- Ti₂LaBaO₆ (P4/mmm), neutral vacancy on the Ti sublattice (V_Ti), 30 atoms per supercell, pure elements as reference: SevenNet-l3i5 (machine-learned potential) formation energy 5.41 eV
- V₅Si (010) surface (Cmmm), 18.3 Å thick film: r2SCAN+D3(BJ)-ATM surface energy 3.39 J/m2